OH-terminated m-ZrO2(-111) (4.5 bridging OH nm⁻²), C atom (in C2F3O2; bonded to 3 F and C) of the adsorbed product of the step OH* + CF3COOH → O2CCF3* + H2O, areal coverage of 0.75 per square nanometer / r2SCAN+rVV10 (remark: the product may have lower forms) / shortest bond length C-F: 1.33 Å / longest bond length C-F: 1.35 Å / bond length C-C: 1.55 Å / height above the adsorbate-free surface's top heavy atom: 2.6 Å